Formula; Symmetry; System; Method; Remark; Result
Sr2TiSnO6; Fm-3m; -; DFT-PBE; -; relative permittivity εr (electronic contribution, averaged over directions) 4.944
WB4; Immm; neutral V_B defect, under +1.5% of biaxial strain in the (001) plane, 40-atom cell; DFT-PBEsol; -; DOS within ~0.4 eV of EF 0.185 states/eV per atom
ordered In0.5Ga0.5N; Pmn21; -; DFT-PBE; -; cell volume per atom 13.8 Å³ per atom
HfSnPtSe6; P3m1; neutral Sn vacancy, 36-atom cell; hybrid DFT (HSE06); doubtful: the moment doesn't fit the electron count, so bands are partly filled on this k-mesh; "theoretical E_LUMO − E_HOMO 0.000 eV; net spin magnetic moment per cell 3.5 μB; max. atomic spin moment ms 0.379 μB"
ordered Cd0.5Zn0.5Cl2; C2/m; -; PBE+D3(BJ); -; mean interlayer d-spacing 5.804 angstrom
Pt5Ga3; Cmmm; -; DFT (r2SCAN); -; DOS within ~0.4 eV of EF 0.290 states/eV per atom
SnSi5Ge6; P-4m2; Al substituting for Si (site 3 of 3), 10% Al; DFT-PBE; -; "a 4.020 angstrom; unit-cell edge length c 17.30 angstrom; mean distance between the dopant and its 4 nearest neighbours 2.479 angstrom; change in average atomic volume 0.918 %"
RuCuAl4; R-3m; (11-20) surface, 4.1 Å film; DFT (r2SCAN); -; surface energy 1.49 J/m2